Compound	System	Method	Remark	net growth per cycle (GPC) of Ir at 200 °C [atoms/nm²]
thermal ALD of Ir on Ir(111) from IrCl(CO)3, then N2O	doses: 10 Pa for 2 s then 100 Pa for 10 s, with 5 s purges	a mean-field microkinetic model on r2SCAN+rVV10//rev-vdW-DF2 (worse than guessing on published processes)	this model missed its lab check; the model has no sink for the precursor's carbon, so any that stays limits growth; no growth of Ir, with solid IrO2 favoured; that may be false, as this functional puts deposition too far uphill	0.00